Simulation summary

Compound	Symmetry	System	Functional	Remark	Result
In1 P1	F-43m, No. 216	periodically ordered alloy containing 1 Ge_In per 8 In lattice sites, neutral In₇GeP₈ supercell, space group F-43m, uniaxial tension along [111], all other stress components relaxed	r2SCAN meta-GGA	not checked against measurements; earlier instabilities weren't tested	ideal strength in tension (first peak of the true stress vs. strain curve) 11.6 GPa; engineering tensile strain at peak stress 17.5 %; relative change in theoretical tensile strength σth vs. the pure host -8.1 %
Cu on Ti's site in amorphous Ti47N33O20	-	mean over sites	RPBE on r2SCAN geometries	not checked against measurements; a learned potential made the glass; only 1 site gave a value; sites were chosen for an easy hop of the host's atom	impurity–vacancy binding energy with a neighboring V_Ti (positive values mean attraction) -0.28 eV
gas-phase protolysis Ru(CH3)Cp(CO)2 + CH3OH → Ru(CH3O)Cp(CO)2 + CH4	-	-	PW6B95-D3(BJ)//ωB97X-D3(BJ)	the same calculation in ωB97M-V missed its lab check on activation energies	TS enthalpy at 298 K relative to separated reactants (singlet pathway, step 2 of 2) 63.0 kJ mol⁻¹
gaseous InCl(PH3)	-	name: chloro(phosphine)indium	binary-encounter-Bethe (BEB) theory on G0W0 levels//ωB97X-D3(BJ)	this method missed its lab check	peak electron-impact total ionization cross section (TICS) 13.7 Å²
short-circuited Pt(111)/wurtzite Al₀.₆₇Sc₀.₃₃N(0001)/Pt(111) capacitor	-	8 cation planes thick, ordered alloy with zigzag chains of the rarer cation, fcc Pt strained to fit the film, abrupt single-domain model, with Ru in place of the metal of the electrode's first plane at its top interface, polarized away from the top interface, planes counted from the interface that the polarization points away from	r2SCAN+rVV10	not checked against measurements; an electrode reconstructed	out-of-plane polar shift between the cation and anion sublattices at cation layer 7 0.52 angstrom; out-of-plane polar shift between the cation and anion sublattices at cation layer 8 0.58 angstrom
hydrogen interstitial defect in amorphous In-Ga-Zn oxide of metal composition In:Ga:Zn = 5:1:6	-	S2 (162-atom structural model)	HISS + transition-state theory with r2SCAN prefactors	a learned potential made the glass; the activation energy is too high, to judge by measurements	log₁₀ Dq (cm² s⁻¹), q = +1, at 100 °C -15.6; log₁₀ Dq (cm² s⁻¹), q = +1, at 200 °C -12.2; log₁₀ Dq (cm² s⁻¹), q = +1, at 300 °C -10.2; log₁₀ Dq (cm² s⁻¹), q = +1, at 400 °C -8.9
W	Pm-3n, No. 223	A15-type, [100] tensile loading, transverse and shear stresses relaxed	r2SCAN meta-GGA	past the first instability in r2SCAN	minimum eigenvalue of the acoustic tensor at 15% tensile strain 28.4 GPa; minimum eigenvalue of the acoustic tensor at 22.5% tensile strain 1.5 GPa
H-covered Ge(110) with one adatom bound to each topmost Ge	-	etch step (*Ge)(*GeH)Ge(OH)2 + HF(g) → (*Ge)GeF(OH)2 + *GeH2 (HF breaking the Ge-Ge chain bond; once the site has reacted with 1 H2O), in-plane cell area of 1.36 nm²	r2SCAN+rVV10	-	dipole change Δμ per cell along the outward surface normal (TS minus starting surface) -0.11 e Å; Hirshfeld charge at the saddle point on the F atom taking part in the reaction -0.17 e; Hirshfeld charge at the saddle point on the H atom taking part in the reaction 0.04 e; Δμ⊥ per cell (initial surface → adsorbed products, outward positive) 0.00 e Å
amorphous InGaZnO₄ with a surface OH density of 6.9 nm⁻²	-	reaction OH* + H2S → SH* + H2O (surface group's replacement), simulation cell of area 1.16 nm²	HSE06-D3(BJ)//r2SCAN+rVV10	not checked against measurements; one patch of a glass that a learned potential made; other bonds change too	final-state energy with the by-product desorbed, referenced to the isolated reactants -0.24 eV; ΔE (separated reactants → adsorbed products, before desorption) -1.15 eV; E_des of the gas-phase product 0.91 eV
h-BN	P6₃/mmc, No. 194	Vac_B defect, at the measured lattice, charge 0, spin 1/2, about C2v symmetry, nucleus: N with 2 B at 1.40 to 1.41 Å, with the most spin, mean of 2 alike	r2SCAN on HSE06 geometries	may be spin-contaminated	¹⁴N nuclear quadrupole coupling constant 4.69 MHz; Voronoi spin population of the atom 0.790 electrons
La/N co-doped BaTiO₃ perovskite (1 La replacing Ba and 1 N replacing O per 8 f.u.)	-	single-domain Cm phase, lowest-energy configuration sampled, clamped at its stress-free lattice, 0 K, pseudocubic axes ordered a ≤ b ≤ c	DFT (PBEsol)	the same calculation in r2SCAN+rVV10 missed its lab check; seems to include a switch that may be irreversible; the cell is polar, so this may be a frozen ferroelectric's response	effective dielectric constant along the b axis over a ±1 MV/cm field range 242; field-induced polarization at 1 MV/cm along the b axis, for the stiffer field polarity 7.68 μC/cm²; energy-storage density W at E = 1 MV/cm (E ∥ b, stiffer polarity) 3.46 J/cm³; induced polarisation along the b axis at 1 MV/cm (softer polarity) 35.06 μC/cm²; energy storage density at 1 MV/cm along b, in the softer direction 9.55 J/cm³
antimony-doped ZnSe (F-43m) with a dopant concentration of 6.9×10²⁰ atoms/cm³ (3.12% of the selenium replaced)	-	periodic impurity array (q = 0), undoped r2SCAN latt. params., site sym. -43m	r2SCAN meta-GGA	not checked against measurements; another form is close in energy, and other methods may prefer it	average Sb nearest-neighbor distance 2.557 angstrom; Sb off-center displacement 0.00 angstrom; mag. moment/dopant 0.95 Bohr magnetons; mean undoped-host bond length at the substitution site 2.454 angstrom; ⟨Δa/a⟩ expected on full cell relaxation 0.261 %; dopant-induced linear strain normalized to dopant density 3.80 Å^3
wz-AlN:Sr,Ge with 12.5% Sr and 12.5% Ge as percentages of all cation sites	-	σ = 0, Al₃₆Sr₆Ge₆N₄₈ SQS (one configuration), lowest path found for P reversal of 48 f.u., no constraint on the path	DFT (PBEsol)	not checked against measurements	switching barrier Eb 65.0 meV per formula unit
α-cristobalite SiO₂(101) slab bearing 4.9 single silanols (≡Si-OH) per square nanometer of surface	-	band of the antisymmetric Ru-C stretch of C bonded to O and Ru (one mode per cell) at the reacting site after the step O-Ru(C5H5)(CO)2* + H2O → O-Ru(OH)(CO)2* + CpH (earlier: RuCpEt(CO)2 binds at O-H and loses Et as C2H6), simulation cell of 1.6 nm²	r2SCAN+rVV10	the product may have lower forms	avg. bond length (stretching bonds) 1.826 angstrom; Cartesian interatomic force constant along the bond 17.3 eV/Å²
cubic Y₂O₃	Ia-3, No. 206	Ti_Y defect, charge 0, spin 1/2, on the Y site with 6 O at a mean 2.28 Å, about S6 symmetry, nucleus: Ti with 6 O at 2.14 to 2.16 Å, part of the defect and with the most spin	DD-PBE0 on HSE06 geometries	not checked against measurements	⁴⁷Ti quadrupolar coupling constant -29.9 MHz
hydroxylated α-Al2O3(0001), with 15.3 bridging OH per nm²	-	band of the Al-O stretch of OH bonded to two Al and Hf (one mode per cell) at the reacting site before the step O-H* + O-Hf(OH)3* → (O)2Hf(OH)2* + H2O (earlier: HfCl4 binds at O-H and loses Cl as HCl, then H2O replaces the grafted group's Cl with OH, releasing HCl (three times)), 1.4 nm² cell	DFT (PBEsol)	not checked against measurements; less sure, as it couples to atoms that were held	IR band intensity per simulation cell (electric field along the surface normal) 18 km/mol